First-principles data

Sr3Ag8Al3 (C2/m) | r2SCAN | R at λ = 450 nm 59 % | R at λ = 550 nm 63 % | R at λ = 633 nm 66 % | R at λ = 650 nm 67 %
C15 YAl₂ | r2SCAN | R at λ = 450 nm 56 % | R at λ = 550 nm 66 % | R at λ = 633 nm 62 % | R at λ = 650 nm 61 %
Rh₆Ge₂Si (#189) | r2SCAN | R at λ = 450 nm 52 % | R at λ = 550 nm 55 % | R at λ = 633 nm 64 % | R at λ = 650 nm 64 %
MnPd₇Te₂ (#139) | r2SCAN | R at λ = 450 nm 55 % | R at λ = 550 nm 61 % | R at λ = 633 nm 61 % | R at λ = 650 nm 62 %
TaPd₃Au (#12) | r2SCAN | R at λ = 450 nm 54 % | R at λ = 550 nm 56 % | R at λ = 633 nm 57 % | R at λ = 650 nm 56 %
Ag₅TeSe₂ (#139) | r2SCAN+rVV10 | R at λ = 450 nm 35 % | R at λ = 550 nm 30 % | R at λ = 633 nm 37 % | R at λ = 650 nm 39 %
SrPt₄Zn₈ (#139) | r2SCAN | R at λ = 450 nm 51 % | R at λ = 550 nm 65 % | R at λ = 633 nm 72 % | R at λ = 650 nm 73 %
Ti₂AuZn (#47) | r2SCAN | R at λ = 450 nm 52 % | R at λ = 550 nm 50 % | R at λ = 633 nm 49 % | R at λ = 650 nm 50 %
Ti₄N₃ (#12) | r2SCAN | R at λ = 450 nm 49 % | R at λ = 550 nm 53 % | R at λ = 633 nm 53 % | R at λ = 650 nm 53 %
NbO-type WN | r2SCAN | R at λ = 450 nm 52 % | R at λ = 550 nm 48 % | R at λ = 633 nm 45 % | R at λ = 650 nm 45 %
Ca2Cu3P4 (Ibam) | r2SCAN | R at λ = 450 nm 38 % | R at λ = 550 nm 38 % | R at λ = 633 nm 35 % | R at λ = 650 nm 35 %
Ba₂IrPtZn₆ (#225) | r2SCAN | R at λ = 450 nm 43 % | R at λ = 550 nm 36 % | R at λ = 633 nm 33 % | R at λ = 650 nm 32 %